α-cristobalite SiO2(101) with 4.9 single silanols per nm², band of the antisymmetric C-H stretch of CH3 bonded to Si (6 modes per cell) at the reacting site before the step O-SiMe3* + [AlMe2(OiPr)]2 → O-Al2Me3(OiPr)2* + SiMe4 (earlier: SiMe3(NMe2) binds at O-H and loses NMe2 as HNMe2), 1.6 nm² cell
functional: DFT (PBEsol)
remark: not checked against measurements
IR intensity per cell from the dynamic dipole normal to the surface: 7.8 km/mol